First-principles data

Within MACE-MPA-0 (machine-learned potential), MgSc2Pd3 (P4/mmm) (at 10 GPa) is found to have a lowest optical phonon frequency at Γ (imaginary shown as negative) of 91.39 1/cm.
CoVO3 (R-3) was studied in PET-OMat-S (machine-learned potential), where its lowest optical phonon frequency at Γ (imaginary shown as negative) equals -216.7 1/cm.
Within rigid-ion Morse (force field), rock-salt CaO (Fm-3m) (+2% biaxial strain in the (110) plane) is found to have a lowest optical phonon frequency at Γ (imaginary shown as negative) of 326.5 1/cm.
TaMo3S4Se4 (P3m1) was studied in r2SCAN+D3(BJ), where its lowest optical phonon frequency at Γ (imaginary shown as negative) equals 17.29 1/cm.